Calculated properties

Σ61 (650)[001] symmetric tilt grain boundary in fcc Rh / DFT-r2SCAN (remark: not checked against measurements; a lower structure may exist; may depend on the cell's size) / work of separation from the relaxed surface energies of the pristine crystal: 4.26 J/m^2
amorphous indium gallium zinc oxide with an atomic ratio of In:Ga:Zn = 3:1:2, In atom (bonded to 6 O; to 5 O without the defect; 2.76 Å from the defect) at interstitial H (charge -1; as a hydroxyl; nearest metals Zn at 2.3 Å, Zn at 2.5 Å, In at 2.8 Å, In at 2.8 Å and Zn at 2.9 Å) / DFT-r2SCAN (remark: not checked against measurements; a learned potential made the glass; it may ionize in a larger cell; metals trap two of the electrons, and in HSE06 such forms are almost never as stable as charge +1; without the cell's charged background, about 0.2 eV higher per unit of positive charge; with the core hole its sign may differ) / In 1s XPS binding energy shift (initial-state approximation) referenced to the mean of all In sites in the defect-free film: 0.69 eV / In 1s BE shift (initial state only, same atom, defective minus pristine): 0.16 eV
gas-phase ligand-exchange TS for SiHCl3 + TiCl4 → SiCl4 + TiHCl3, singlet path / ωB97X-D3(BJ) / forming Ti–H bond length: 1.84 Å / Mayer bond order (MBO) of the Ti–H bond being formed: 0.38
the gas-phase ion-pair formation e⁻ + TiI → Ti⁺ + I⁻ + e⁻ / r2SCAN-D4//ωB97X-D3(BJ) (remark: not checked against measurements) / 0 K thermochemical limit for the reaction: 6.86 eV
the aqueous equilibrium [CuF(H2O)5]⁺ + F⁻ ⇌ [CuF2(H2O)4] + H2O / ωB97M-V/SMD//B3LYP-D4 with 12 explicit outer waters (remark: this method missed its lab check; the method's mean absolute error on like measurements is 1.8 log units; a structure keeps a stray imaginary mode) / log₁₀ K_bind (25 °C): -1.0 / standard molar Gibbs energy of reaction at 25 °C: 5.5 kJ/mol
zinc-blende SiGe, interstitial fluorine atom, an ordered alloy, net spin 0 μB at charge +1 and 1 μB at charge 0 / DFT-HSE06 (remark: the same atoms are lower as another defect; one charge is never the lowest (negative U)) / configuration coordinate displacement ΔQ for the +1/0 transition: 2.83 amu^½ Å / maximum atomic displacement between charge states +1 and 0: 0.31 Å
gas-phase dissociative electron attachment e⁻ + NiCl2(SMe2) → NiCl(SMe2)⁻ + Cl / PBE0-D3(BJ)//ωB97X-D3(BJ) (remark: not checked against measurements; the double hybrid and the other functionals disagree) / 0 K thermochemical limit for the reaction: 2.71 eV
gaseous W(C2H4)(CO)5⁻, anion of: pentacarbonyl(ethylene)tungsten / ωB97M-V//ωB97X-D3(BJ) (remark: the ion is at best metastable) / ground-state multiplicity: 2
zinc blende AlN with Sc on 37.5% of the cation sites, stress-free, one quasi-random Al30Sc18N48 cell / DFT-PBEsol (remark: the same calculation in HSE06 missed its lab check) / calculated bandgap energy (counting any defect levels): 2.77 eV
bcc niobium, substitutional cadmium / DFT-PBEsol (remark: this method makes the host too soft in shear; this method missed its lab check) / ΔE^f (hydrostatic, ΔV/V0 = -1.5%): 27 meV / ΔE^f (hydrostatic, ΔV/V0 = +1.5%): -30 meV / formation energy shift under -2% in-plane biaxial strain on (110): 33 meV / formation energy shift under +2% in-plane biaxial strain on (110): 15 meV / ΔE^f (σ ∥ [100], ε = -1%): 4 meV / ΔE^f (σ ∥ [100], ε = +1%): -7 meV
Si(100)-2×1:H, with a single H on every dimer atom, (2,4-dimethylpentadienyl)(ethylcyclopentadienyl)ruthenium adsorbed, 1.18 nm² cell, gas at 10 Pa / transition-state theory on r2SCAN+rVV10 (remark: not checked against measurements; crowded by its periodic images) / base-10 logarithm of the equilibrium fractional coverage of the intact adsorbate at 250 °C, without reactions: -8.6
HfSiO4 (space group I41/amd), interstitial Cu, in the lowest form on its migration path / DFT-HSE06 (remark: the supercell may bias an open shell's anisotropy; not checked against measurements) / lowest eigenvalue of the elastic dipole tensor in charge state +2, with the Fermi level at the VBM (positive for lattice expansion): 7.3 eV / intermediate principal value of the elastic dipole tensor (positive = expansive) for charge state +2, Fermi level at the VBM: 11.1 eV / maximum eigenvalue of the elastic dipole tensor Pij for q = +2 and EF = E_VBM (positive = expansive): 15.8 eV
hydroxylated monoclinic ZrO2(001), with 7.5 bridging OH per nm², etch step *Zr + *OH + HF(g) → *Zr-F + H2O(g) (HF turning OH into H2O), 1.07 nm² cell / transition-state theory on RPBE//r2SCAN+rVV10 (remark: not checked against measurements; the products lie above the transition state) / log10 of the rate per empty site in s⁻¹ for gas-phase reactant at 1 Torr crossing the barrier at 600 °C: 1.9
thermal Ir ALD (precursor: Ir(C2H4)2(acac), reactant: CH3OH, substrate: Ir(111)), doses: 10 Pa for 2 s then 100 Pa for 10 s, with 5 s purges, acac: acetylacetonate / a mean-field microkinetic model on rev-vdW-DF2 (worse than guessing on published processes) (remark: this model missed its lab check; the model has no sink for the precursor's carbon, so any that stays limits growth; no growth of Ir, with solid C favoured; that may be false, as this functional puts deposition too far uphill; not yet steady) / net areal density of Ir atoms added per cycle at 100 °C: 0.00 atoms/nm²
amorphous HfO2, one Ne atom, at one cell's bottleneck, in a ring of 4 Hf and 4 O atoms, centred 1.47 Å from the nearest atom of the undisturbed glass, closest contact Ne to O 2.12 Å / r2SCAN+rVV10 (remark: not checked against measurements; a learned potential made the glass; bonds of the glass change) / bottleneck energy of the easiest permeation path through the glass, relative to the permeant in vacuum: 2.88 eV / diffusion barrier (highest point on the lowest-barrier path through the glass, relative to the lowest-energy site): 2.84 eV / change in the permeation barrier due to zero-point motion: 0.05 eV
H⁺ release from aqueous [MgCl(H2O)5]⁺ to form dissolved [MgCl(OH)(H2O)4] / r2SCAN-D4/SMD//B3LYP-D4 with 12 explicit outer waters (remark: the same calculation in ωB97M-V/SMD missed its lab check; the method's mean absolute error on like measurements is 2.6 log units) / acid dissociation exponent at 25 °C: 8.1
alpha-Al2O3 (space group R-3c), C on Al's site next to Mg on Al's site, charge 0 / DFT-r2SCAN / average net Bader charge of 2 oxygen atoms at a distance of 2.8 Å from the defect centre: -1.65 e / Bader charge on a single O atom at 3.1 Å from the defect centre: -1.65 e / Bader charge on a single O atom at 3.3 Å from the defect centre: -1.66 e / Bader charge on a single Al atom at 3.4 Å from the defect centre: 2.51 e / average net Bader charge of 2 oxygen atoms at a distance of 3.4 Å from the defect centre: -1.65 e / Bader charge on a single O atom at 3.9 Å from the defect centre: -1.64 e
Li2PdAl (space group F-43m) / r2SCAN + spin-orbit coupling (remark: not checked against measurements) / squared free-carrier (Drude) plasma energy: 57.4 eV²
CuAl2-type AgIn2, r2SCAN structure / DFT-r2SCAN / average Fermi velocity: 13.1 ×10⁵ m/s
α-cristobalite SiO2(101) surface with 4.9 single silanol groups per nm², Cl atom (bonded to Si; accepting an H bond from O; one of 2 alike) of intact adsorbed SiCl2, coverage 0.61 per nm² / HSE06 ΔSCF on r2SCAN+rVV10 geometries (remark: its lab check passed, but had no case like this; at best metastable, as a reacted form is lower) / Cl 2p3/2 core-level binding energy (CLBE, from the surface's pre-adsorption vacuum level, aligned to one measured peak): 204.69 eV
clean TiN(100) surface, surface Ti atom (bonded to 5 N, and to F of the adsorbate; 0.1 Å below the adsorbate-free surface's top heavy atom; one of 2 alike) beside reacted octafluorocyclobutane (split into C4F6 (on Ti) and 2 × F (on Ti)), coverage 0.86 per nm² / PBEsol ΔSCF on r2SCAN+rVV10 geometries (remark: its lab check passed, but had no case like this; its calibration, in a metal, may not carry over; other products may be lower) / Ti 2p3/2 BE (vs. EF, one-point calibration to experiment): 454.86 eV
a free-standing (101) film of 6 cation layers cut from tetragonal (P42/nmc) HfO2, indexed on a 3.6 × 3.6 × 5.2 Å cell, bare, doped with 2 Dy for Hf and 1 O vacancy per 45 Å² cell, dopants in the outermost cation layer / r2SCAN on r2SCAN+rVV10 geometries (remark: the same calculation in r2SCAN+rVV10 missed its lab check; the doped film is only metastable; the doped film is only metastable with the dopants in the middle) / segregation energy from the film's middle (negative if favorable): -0.649 eV per Dy
β-silicon nitride (space group P63/m), titanium substitutional on silicon, in its lowest form at each charge / DD-r2SCAN (remark: not checked against measurements) / relaxation volume in charge state -1 with the Fermi level at the valence band maximum: 9.8 Å3 / relaxation volume in charge state -1 with the Fermi level at the conduction band minimum: 7.6 Å3
amorphous InGaZnO4 of low density (4.75 g/cm³), O atom (bonded to 1 Ga and 2 Zn; 3.84 Å from the defect) at interstitial H (charge -1; as a hydroxyl; nearest metals Zn at 2.4 Å, Zn at 2.4 Å, Zn at 2.5 Å, Zn at 2.5 Å and Ga at 2.6 Å) / HSE06 on r2SCAN geometries (remark: such values missed their lab check; a learned potential made the glass; it may ionize in a larger cell; metals trap two of the electrons, and in HSE06 such forms are almost never as stable as charge +1) / ¹⁷O quadrupole coupling constant (C_Q): 5.13 MHz
additional Na atom in organosilicate glass (SiCOH) with a 25% fraction of CH2 bridging groups, charge 0, mean over cells / DFT-r2SCAN (remark: the glass is a bond-switching model; charge or spin leaves the guest in some cells) / q_Bader(Na) at the migration saddle: 0.59 e / N↑ − N↓ at the saddle point of migration: 1 μB / distance from Na to its nearest atom at the transition state of migration: 2.37 Å / host strain energy at the saddle point of the hop: 0.26 eV
Y,F-codoped t-HfO2 (P42/nmc) with 6.25% Y on the cation sublattice and 3.12% F on the anion sublattice, stress-free, one quasi-random Hf30Y2O62F2 cell / DFT-HSE06 (remark: not checked against measurements; the tetragonal cell is distorted, and is tetragonal only on average; the cell is held, and may deform if free) / mean high-frequency relative permittivity: 4.33
3C-silicon carbide, interstitial nickel atom, neutral / r2SCAN + T-matrix and Boltzmann transport (remark: this method missed its lab check; may not be converged in the phonon mesh) / lattice thermal conductivity at 300 K for a defect concentration of 1 × 10¹⁷ cm⁻³: 502 W/m·K / lattice thermal conductivity κL (300 K, 1e18 defects/cm³): 482 W/m·K / κ_lat(300 K) at a defect concentration of 1×10¹⁹ cm⁻³: 401 W/m·K / lattice thermal conductivity at 300 K for a defect concentration of 1 × 10²⁰ cm⁻³: 238 W/m·K / lattice thermal conductivity (LTC) with 1 × 10^21 defects/cm^3 at T = 300 K: 91.8 W/m·K
copper dialuminide (space group I4/mcm), sulfur diffusing interstitially, in the fastest direction, along [001], under 1 bar of S2, as if the solution stayed dilute and no compound formed / r2SCAN+rVV10 + harmonic transition-state theory on rescaled r2SCAN geometries and vibrations (remark: not checked against measurements; beyond the dilute limit, so only a formal value) / log10 permeability in atoms/(m·s) at 100 °C: 4.7
boron nitride (space group P-6m2) / optB88-vdW//rev-vdW-DF2 (remark: not checked against measurements) / ΔHf (from α-boron and N₂ gas): -1.38 eV per atom
one N atom replacing one O atom in amorphous In-Ga oxide (In:Ga atomic ratio 2:1), charge +1, as N bonded to an O, with O bonded to In at 2.20 Å, and N bonded to Ga at 1.87 Å, Ga at 1.93 Å, In at 2.13 Å / DFT-r2SCAN (remark: a learned potential made the glass) / interatomic distance of the O–N bond: 1.490 Å / highest harmonic vibrational frequency of the defect atoms (host fixed): 834 cm^-1 / atoms-in-molecules (AIM) charge on that oxygen atom: -0.84 e / atoms-in-molecules (AIM) charge on that nitrogen atom: -0.96 e
gas-phase reaction ZnMe(OSiH3) → Zn(OSiH3) + Me / PBE0-D3(BJ) (remark: the same calculation in ωB97M-V missed its lab check) / DH_298 (bond dissociation enthalpy): 311.3 kJ/mol / reaction entropy change at 298 K, 1 bar: 141 J/(mol K)
gas-phase dissociative ionization e⁻ + PH2(OtBu) → PH2⁺ + OtBu + 2 e⁻ / PBE0-D3(BJ)//ωB97X-D3(BJ) (remark: not checked against measurements) / 0 K thermochemical limit for the reaction: 13.18 eV